DFT results

With GGA-PBE, we obtain for Zn substituting for Al in AlBN2 (P3m1) (1 in 9) (remark: doubtful: it includes the strain energy of another functional's geometry) a substitution energy of 4.39 eV.
Calculations on a Ga-for-Si substitution (Ga<sub>Si</sub>) in alpha-quartz SiO<sub>2</sub> (P3<sub>1</sub>21) (1 out of 9) with GGA-PBE yield a substitution energy of 5.61 eV.
With GGA-PBEsol, we obtain for an As-for-Se substitution (As<sub>Se</sub>) in Th<sub>2</sub>N<sub>2</sub>Se (I4/mmm) (1 out of 5) a substitution energy of 2.40 eV.
Calculations on a Sb-for-Cd substitution (Sb<sub>Cd</sub>) in Zn<sub>2</sub>CdS<sub>3</sub> (P3m1) (1 out of 4) with rSCAN (remark: doubtful: it includes the strain energy of another functional's geometry) yield a substitution energy of 3.19 eV.